{"compound": "La4O", "space_group": "Pm-3m", "system": "F substituting for O, 12.5% F", "method": "PBEsol", "remark": "doubtful", "near-Fermi-level density of states (DOS, window half-width ≈ 0.4 eV) [states/eV per atom]": 1.032}
{"compound": "bismuth vanadate (BiVO₄)", "space_group": "Pbcn", "method": "PBEsol", "conduction-band effective mass [m₀]": 1.36}
{"compound": "TaW₄Ge₂Si₈", "space_group": "I4/mmm", "system": "Ge-site Ga, dopant: Ga, 25%", "method": "AM05", "near-Fermi-level density of states (DOS, window half-width ≈ 0.4 eV) [states/eV per atom]": 0.194}
{"compound": "Hf₂Nb₃C₂N₃", "space_group": "C2/m", "method": "HSE06", "remark": "doubtful: it includes the strain energy of another functional's geometry", "E_form [eV per atom]": -1.17}